First-principles data

| Formula | Space group | System | Functional | Result | lab value |
|---|---|---|---|---|---|
| 3R-copper aluminum oxide | - | - | r2SCAN | unit cell dimension a 2.843 Å; unit-cell parameter c 16.97 Å; mass density 5.137 g/cc; average distance from each atom to its closest neighbor 1.875 Å; mean separation ⟨d⟩ between aluminum and its 6 closest neighbors 1.903 Å | a = 2.864, c = 16.95 Å (rhombohedral), density 5.104 g/cm³ (rhombohedral, X-ray) |
| 4H-silicon carbide | P6_3mc, no. 186 | -2.4% biaxial strain in the (0001) plane | r2SCAN | unit cell dimension a 3.003 Å; unit-cell parameter c 10.12 Å; mass density 3.371 g/cc; average distance from each atom to its closest neighbor 1.850 Å; minimum distance from C to its nearest neighbors 1.849 Å; longest C–neighbour distance in the first coordination sphere 1.887 Å | unstrained SiC (4H, P63mc): a = 3.08 Å (may contain about 1 at% Al, X-ray diffraction), density 3.16 g/cm³ |
| HfSnPtSe6 (hafnium tin platinum selenide) | R3, no. 146 | +2.4% biaxial strain in the (0001) plane | r²SCAN+D3(BJ) | unit cell dimension a 6.629 Å; unit-cell parameter c 18.02 Å; mass density 7.018 g/cc; average distance from each atom to its closest neighbor 2.579 Å; minimum distance from Pt to its nearest neighbors 2.539 Å; longest Pt–neighbour distance in the first coordination sphere 2.540 Å | - |
| GaAlN2 | Pmc21 | -1% biaxial strain in the (001) plane | r2SCAN | unit cell dimension a 3.116 Å; b 5.387 Å; unit-cell parameter c 5.120 Å; mass density 4.820 g/cc; average distance from each atom to its closest neighbor 1.890 Å; minimum distance from N to its nearest neighbors 1.874 Å | - |
| B3NP2 | Imm2 | -3% uniaxial strain along [010] | r2SCAN | unit cell dimension a 3.010 Å; b 8.764 Å; unit-cell parameter c 4.276 Å; mass density 3.191 g/cc; average distance from each atom to its closest neighbor 1.713 Å; minimum distance from B to its nearest neighbors 1.563 Å | - |
| HgZn4Te5 | I-4m2 | at 2 GPa | HSE06 | unit cell dimension a 4.339 Å; unit-cell parameter c 30.84 Å; mass density 6.292 g/cc; average distance from each atom to its closest neighbor 2.647 Å; minimum distance from Hg to its nearest neighbors 2.779 Å; longest Hg–neighbour distance in the first coordination sphere 2.779 Å | - |
| MnTiF6 (manganese hexafluorotitanate) | Fm-3m, no. 225 | +1% uniaxial strain along [111] | HSE06 | unit cell dimension a 7.958 Å; mass density 2.857 g/cc; average distance from each atom to its closest neighbor 1.896 Å; minimum distance from Ti to its nearest neighbors 1.865 Å; longest Ti–neighbour distance in the first coordination sphere 1.865 Å; mean strain normal to the load axis -0.407 % | unstrained MnTiF6 (VF3 type, R-3c): density 3.09 g/cm³ (powder, X-ray density) |
| Rb2Li2ThO4 (rubidium lithium thorium oxide) | C2/m, no. 12 | +2.25% biaxial strain in the (010) plane | r2SCAN | unit cell dimension a 13.07 Å; b 3.603 Å; unit-cell parameter c 6.888 Å; mass density 5.291 g/cc; average distance from each atom to its closest neighbor 2.259 Å; minimum distance from O to its nearest neighbors 1.978 Å | - |
| Ga3P2As | P3m1 | -1.5% biaxial strain in the (0001) plane | r2SCAN | unit cell dimension a 3.845 Å; unit-cell parameter c 9.627 Å; mass density 4.661 g/cc; average distance from each atom to its closest neighbor 2.361 Å; minimum distance from As to its nearest neighbors 2.393 Å; longest As–neighbour distance in the first coordination sphere 2.445 Å | - |
| half-Heusler NaCdAs | - | - | r2SCAN | unit cell dimension a 6.545 Å; mass density 4.984 g/cc; average distance from each atom to its closest neighbor 2.834 Å | - |
| Al2ZrO5 (aluminum zirconium oxide) | Cmcm, no. 63 | -1% biaxial strain in the (001) plane | r2SCAN | unit cell dimension a 3.596 Å; b 9.440 Å; unit-cell parameter c 10.42 Å; mass density 4.228 g/cc; average distance from each atom to its closest neighbor 1.872 Å; minimum distance from O to its nearest neighbors 1.807 Å | - |
| AgBS2 | I-42d, no. 122 | -2% biaxial strain in the (001) plane | r2SCAN | unit cell dimension a 5.381 Å; unit-cell parameter c 8.800 Å; mass density 4.764 g/cc; average distance from each atom to its closest neighbor 2.087 Å; minimum distance from B to its nearest neighbors 1.945 Å; longest B–neighbour distance in the first coordination sphere 1.945 Å | - |